| Formula | Symmetry | Functional | V/N [Å3/atom] |
|---|---|---|---|
| CaEuCu2Sb2 | P-3m1 | DFT-r2SCAN | 24.0 |
| tetragonal V5Ga3 | I4/mcm | DFT-r2SCAN | 14.1 |
| tetragonal SrPt2InGe | P4/nmm | DFT-r2SCAN | 21.2 |
| monoclinic C12H7LaN2O7 | Cc | r2SCAN+rVV10 | 10.2 |
| Sr2PdIn8 | P4/mmm | DFT-r2SCAN | 26.1 |
| trigonal RaRu2O6 | P-31m | DFT-r2SCAN | 15.5 |
| monoclinic CeAg3Cl7 | Cm | r2SCAN+rVV10 | 26.1 |
| rhombohedral La2BiS | R-3m | r2SCAN+rVV10 | 30.5 |